First-principles data

1. amorphous In-Ga-Zn oxide (In:Ga:Zn = 1:2:1), O atom (bonded to 1 In, 1 Ga and 1 Zn at 1.90 to 2.10 Å), defect-free, quenched sample 5: r2SCAN with semicore states (remark: such values missed their lab check; a learned potential made the glass) quadrupole coupling C_Q of ¹⁷O 4.61 MHz
2. WO2(C3H2O4)2²⁻ ion in water solution, distorted octahedral, singlet, ligand bound by 4 carboxyl O; ligand, in any protonation state: malonate: B3LYP-D4/C-PCM with no outer waters shortest bond length from W to the ligand's carboxyl O 2.003 Å, longest bond length from W to the ligand's carboxyl O 2.159 Å, bond length from W to oxo 1.741 Å
3. Al3Ti [No. 139], disorder due to antisite defects, D0₂₂, long-range order parameter S = 0.00 (S = 1 fully ordered, S = 0 random), ferromagnetic starting moments: PBEsol (remark: a cell changed shape, which a film might not allow; relaxed without spin) root-mean-square displacement of the atoms from their lattice sites 0.08 Å, largest principal strain against the perfect crystal at equal volume (in any cell, uncertain by up to 2 points) 7.6 %
4. Zn4SeS3 [No. 215], sodium interstitial, ordered compound, μi set to the pure elements: r2SCAN with HSE06 band edges (remark: a lower state may be missing; not checked against measurements) formation energy with Fermi level in mid gap 0.06 eV, most stable charge with Fermi level in mid gap 1 e
5. monoclinic HfO2 (-111) surface after fluorination (18.3 × 10¹⁴ F atoms/cm²), Si atom (bonded to 3 H and Si; 2.2 Å above the adsorbate-free surface's top heavy atom) of intact adsorbed Si2H6, surface coverage 0.76 nm⁻²: r2SCAN ΔSCF on r2SCAN+rVV10 geometries (remark: not checked against measurements; the surface is metastable, as it has a lower form) core-level Si 2p3/2 binding-energy shift (relative to Si bonded to 3 H and Si in gaseous Si2H6) -0.24 eV, initial-state part of the Si 2p3/2 shift (relative to Si bonded to 3 H and Si in gaseous Si2H6) 0.71 eV, final-state (screening) part of the Si 2p3/2 shift (relative to Si bonded to 3 H and Si in gaseous Si2H6) -0.95 eV
6. Ar at the Σ13 (431)[-111] symmetric tilt grain boundary in bcc Mo, 1 solute atom per 1.01 nm²: RPBE (remark: the same calculation in r2SCAN missed its lab check) segregation energy from a substitutional site in bulk Mo (negative if bound) (most stable site) -1.69 eV
7. 2H-AlN, lithium dopant on an aluminum site next to a gallium dopant on an aluminum site, charge 0, spin 1, about Cs symmetry, nucleus: Al with 4 N at 1.87 to 1.92 Å, 1.92 Å from the atom with the most spin: r2SCAN on HSE06 geometries quadrupole coupling eQVzz/h of ²⁷Al 5.67 MHz, net spin on the atom (in its Voronoi cell) -0.002 electrons
8. cubic Y2O3 [Ia-3], Zr on Y's site next to a vacancy of O, charge 0, spin 1/2, on the Y site with 6 O at a mean 2.28 Å, about C1 symmetry, nucleus: Zr with 5 O at 2.08 to 2.32 Å, part of the defect and with the most spin: HSE06 quadrupole coupling eQVzz/h of ⁹¹Zr -60.2 MHz, field-gradient asymmetry η 0.04, net spin on the atom (in its Voronoi cell) 0.187 electrons, net s spin on the atom (in its PAW sphere) 0.018 electrons, net p spin on the atom (in its PAW sphere) -0.001 electrons, net d spin on the atom (in its PAW sphere) 0.119 electrons